{"compound": "Mn4FeNi5", "space_group": "P4/m", "method": "r2SCAN", "largest site-resolved magnetic moment [μ_B]": 3.77, "magnetization [T]": 2.18, "spin polarization ratio at the Fermi energy (absolute value) [%]": 48, "E(lowest non-FM order) − E(FM) [meV per magnetic atom]": 42}
{"compound": "Rb4SnSeCl4", "space_group": "C2/m", "method": "r2SCAN+rVV10", "formation energy [eV/atom]": -1.9}